First-principles data

- CoMn3N4 (C2/m, #12): r2SCAN net magnetic moment μ 0.00 μB/atom
- La5CuGeS4 (R3m, #160): r2SCAN second-largest principal plasma energy ħω_p as a fraction of the largest 1, fraction of incident solar radiation absorbed by a flat surface 51 %, T_vis (daylight, 10 nm thick film) 56 %, plasmonic quality factor −ε_1/ε_2 at 633 nm 0.00, 633 nm reflectivity 33 %, reflectance difference between polarizations at 633 nm 1 points
- Y3MgN (Pm-3m, #221): r2SCAN hyperbolic bandwidth 0.00 eV, chroma C* 2, L* 73, a* -2, yellowness (b*) 0.0, lowest principal plasma energy 1.79 eV
- MgTiSb2O8 (Immm, #71), (100) face: r2SCAN surface energy σ 0.65 J m-2